Calculated properties

compound; symmetry; method; calculated band gap [eV]
PoS2; P-3m1, #164; HSE06; 1.09